First-principles data

Within QSGW, Zn2GeS4 in I-42m is found to have a QSGW direct band gap of 4.54 eV.
Within QSGW, Y2ScN3 in P-3m1 is found to have a QSGW direct band gap of 2.33 eV.